- Ba2HOAt (C2/m), at 300 K: r²SCAN+rVV10 frequency at 50% cumulative lattice thermal conductivity 37 cm-1, frequency at 90% cumulative lattice thermal conductivity 282 cm-1
- ordered Ga0.5Al0.5N (P3m1, no. 156), 600 K: r2SCAN frequency at 50% cumulative lattice thermal conductivity 115 cm-1, frequency at 90% cumulative lattice thermal conductivity 303 cm-1
- SrGeRuO5 (C2/c, no. 15), 600 K: r2SCAN frequency at 50% cumulative lattice thermal conductivity 64 cm-1, frequency at 90% cumulative lattice thermal conductivity 251 cm-1
- Mg3MnO2(BO3)2 (C2/m), at 300 K: r²SCAN+U frequency at 50% cumulative lattice thermal conductivity 120 cm-1, frequency at 90% cumulative lattice thermal conductivity 287 cm-1
- BaLaGaO4 (P212121), at 600 K: r2SCAN frequency at 50% cumulative lattice thermal conductivity 44 cm-1, frequency at 90% cumulative lattice thermal conductivity 186 cm-1
- orthorhombic GeSe, 300 K: r²SCAN+rVV10 frequency at 50% cumulative lattice thermal conductivity 50 cm-1, frequency at 90% cumulative lattice thermal conductivity 100 cm-1
- Li2WO4 (R-3), at 300 K: r2SCAN frequency at 50% cumulative lattice thermal conductivity 35 cm-1, frequency at 90% cumulative lattice thermal conductivity 86 cm-1
- Mg5CoO6 (C2/m), at 600 K: r²SCAN+U frequency at 50% cumulative lattice thermal conductivity 112 cm-1, frequency at 90% cumulative lattice thermal conductivity 379 cm-1
- FeVO4-II, 600 K: r²SCAN+U frequency at 50% cumulative lattice thermal conductivity 84 cm-1, frequency at 90% cumulative lattice thermal conductivity 291 cm-1
- zircon ThGeO4, 300 K: r2SCAN frequency at 50% cumulative lattice thermal conductivity 58 cm-1, frequency at 90% cumulative lattice thermal conductivity 156 cm-1
- MgAlBO4 (Pnma), at 300 K: r2SCAN frequency at 50% cumulative lattice thermal conductivity 132 cm-1, frequency at 90% cumulative lattice thermal conductivity 279 cm-1
- SrZn2As2 (P-3m1, no. 164), 300 K: r2SCAN frequency at 50% cumulative lattice thermal conductivity 51 cm-1, frequency at 90% cumulative lattice thermal conductivity 120 cm-1
- NiSeO2 (P1, no. 1), 600 K: r²SCAN+U frequency at 50% cumulative lattice thermal conductivity 44 cm-1, frequency at 90% cumulative lattice thermal conductivity 132 cm-1
- CuInGeSe4 (I-4, no. 82), 300 K: r²SCAN+rVV10 frequency at 50% cumulative lattice thermal conductivity 33 cm-1, frequency at 90% cumulative lattice thermal conductivity 57 cm-1
- ordered BaTe0.25Se0.25S0.5 (P2/m, no. 10), 600 K: r²SCAN+rVV10 frequency at 50% cumulative lattice thermal conductivity 36 cm-1, frequency at 90% cumulative lattice thermal conductivity 82 cm-1
- TiV3O8 (P1, no. 1), 300 K: r²SCAN+U frequency at 50% cumulative lattice thermal conductivity 83 cm-1, frequency at 90% cumulative lattice thermal conductivity 252 cm-1
- FeOsO4 (I41md, no. 109), 600 K: r²SCAN+U frequency at 50% cumulative lattice thermal conductivity 74 cm-1, frequency at 90% cumulative lattice thermal conductivity 186 cm-1
- KNaGdNbO5 (P4/nmm, no. 129), 300 K: r2SCAN frequency at 50% cumulative lattice thermal conductivity 50 cm-1, frequency at 90% cumulative lattice thermal conductivity 331 cm-1
- Sr3Mg2Cu2As4 (P-3m1, no. 164), 600 K: r2SCAN frequency at 50% cumulative lattice thermal conductivity 60 cm-1, frequency at 90% cumulative lattice thermal conductivity 130 cm-1
- SrZn2P2 (P-3m1, no. 164), 300 K: r2SCAN frequency at 50% cumulative lattice thermal conductivity 69 cm-1, frequency at 90% cumulative lattice thermal conductivity 106 cm-1
- Nd3Si2O8Cl (C2/c, no. 15), 300 K: r2SCAN frequency at 50% cumulative lattice thermal conductivity 47 cm-1, frequency at 90% cumulative lattice thermal conductivity 318 cm-1
- BaPd2S4 (P21/m, no. 11), 600 K: r2SCAN frequency at 50% cumulative lattice thermal conductivity 41 cm-1, frequency at 90% cumulative lattice thermal conductivity 141 cm-1
- KZnCrF6 (P-31c, no. 163), 300 K: r²SCAN+U frequency at 50% cumulative lattice thermal conductivity 54 cm-1, frequency at 90% cumulative lattice thermal conductivity 183 cm-1
- PbO2 (I41/amd, no. 141), 300 K: r2SCAN frequency at 50% cumulative lattice thermal conductivity 60 cm-1, frequency at 90% cumulative lattice thermal conductivity 373 cm-1